Simulation summary

With DFT (PBEsol), we obtain for In3BN4 [P-43m] a B0 of 172 GPa. Calculations on CsCl-type LiAg [Pm-3m] with DFT (PBEsol) yield a B0 of 52 GPa.